First-principles data

According to DFT-r2SCAN, NaScHf2S6 (P-31m) has a density of 4.23 g/cm³, an energy above competing phases of 2 meV/atom and a cohesive energy of 5.45 eV/atom.
According to DFT-r2SCAN, Al₂S₄Sr (Fddd) has a density of 2.73 g/cm³, an energy above competing phases of -91 meV/atom and a cohesive energy of 4.67 eV/atom.
According to r2SCAN+rVV10, Al₅GeNa (P4/nmm) has a density of 3.05 g/cm³, an energy above competing phases of 43 meV/atom, a cohesive energy of 3.48 eV/atom and a states at Fermi level of 0.29 per eV per atom.
At the DFT-r2SCAN level, MgCdS2 (R32) shows a density of 2.82 g/cm³, an energy above competing phases of 119 meV/atom and a cohesive energy of 3.29 eV/atom.
At the r2SCAN+rVV10 level, NaTaTe₂ (P6₃/mmc) shows a density of 7.68 g/cm³ and a cohesive energy of 4.25 eV/atom.
According to DFT-r2SCAN, CsLu₇Na₂O₁₂ (C2/m) has a density of 7.22 g/cm³, an energy above competing phases of 54 meV/atom and a cohesive energy of 6.39 eV/atom.
According to DFT-r2SCAN, HfN₁₁Y₈ (Cmm2) has a density of 5.99 g/cm³, a cohesive energy of 6.29 eV/atom and a states at Fermi level of 0.095 per eV per atom.
According to DFT-PBEsol, N₆NaPSi₂Sr₂ (P2₁/c) has a density of 3.88 g/cm³ and an energy above competing phases of 62 meV/atom.
According to DFT-r2SCAN, Pt₃Ru (R-3m) has a density of 19.19 g/cm³, a cohesive energy of 5.82 eV/atom and a states at Fermi level of 1.351 per eV per atom.
At the DFT-r2SCAN level, O₃RaZr (Pm-3m) shows a density of 7.92 g/cm³, an energy above competing phases of -53 meV/atom and a cohesive energy of 6.64 eV/atom.
According to r2SCAN+D4, I₄Nb₂Se₃Te (P1) has a density of 5.52 g/cm³.
At the r2SCAN-L level, Cu7Au5 (C2/m) shows a density of 13.71 g/cm³ and a states at Fermi level of 0.29 per eV per atom.
According to DFT-r2SCAN, BC₄PSi₄ (R3m) has a density of 3.14 g/cm³, an energy above competing phases of 59 meV/atom and a cohesive energy of 6.14 eV/atom.
According to r2SCAN+rVV10, Bi₈CuLi₇Ni₈ (Fm-3m) has a density of 8.87 g/cm³, an energy above competing phases of 24 meV/atom, a cohesive energy of 3.36 eV/atom and a states at Fermi level of 0.43 per eV per atom.
At the r2SCAN+rVV10 level, NbV3O10 (P-4m2) shows a density of 3.75 g/cm³, an energy above competing phases of 98 meV/atom and a cohesive energy of 6.10 eV/atom.
At the DFT-r2SCAN level, InK₂Sc₃Se₆ (C2/m) shows a density of 4.29 g/cm³, an energy above competing phases of 8 meV/atom and a cohesive energy of 4.33 eV/atom.
At the r2SCANh level, O₄₈PdTa₁₆Zn₇ (Cmmm) shows a density of 8.50 g/cm³.
At the DFT-r2SCAN level, AgNb₃O₁₂Th₂ (C2/c) shows a density of 7.16 g/cm³, an energy above competing phases of 6 meV/atom and a cohesive energy of 6.89 eV/atom.
At the r2SCAN+rVV10 level, HfNa₆S₉Sn₂ (C2/m) shows a density of 3.76 g/cm³, an energy above competing phases of 6 meV/atom and a cohesive energy of 3.94 eV/atom.
At the r2SCAN+rVV10 level, ScTe (P4₂/mcm) shows a density of 5.68 g/cm³, an energy above competing phases of 68 meV/atom, a cohesive energy of 4.65 eV/atom and a states at Fermi level of 0.50 per eV per atom. When ScTe (hexagonal, P63/mmc) is measured, the density is 5.65 g/cm³ (298 K).
According to r2SCAN+D4, MoSe₁₄V₆ (R3) has a density of 5.75 g/cm³ and an energy above competing phases of 24 meV/atom.
At the DFT-r2SCAN level, ZrMnGe (P4/nmm) shows a density of 6.94 g/cm³, an energy above competing phases of 43 meV/atom, a cohesive energy of 4.93 eV/atom and a states at Fermi level of 0.43 per eV per atom.
At the DFT-r2SCAN level, Cu₃La₃Sb₄ (I-43d) shows a density of 7.52 g/cm³, an energy above competing phases of -6 meV/atom and a cohesive energy of 4.31 eV/atom.
At the DFT-r2SCAN level, BaN₆Th₅ (C2/m) shows a density of 10.64 g/cm³, an energy above competing phases of 73 meV/atom, a cohesive energy of 6.62 eV/atom and a states at Fermi level of 0.38 per eV per atom.